r²SCANh run on Ra₂TiPoO₆ in P4mm finished: energy of formation = -2.59 eV per atom
r2SCAN run on Ca₆MgAg₂ in Immm finished: net moment = 0.00 μB per atom